DFT results

ZrTiNb (P-6m2) by LDA (remark: doubtful: it includes the strain energy of another functional's geometry) → mixing energy relative to ZrTi₂ and ZrNb₂ in the P-6m2 structure 29.05 meV per atom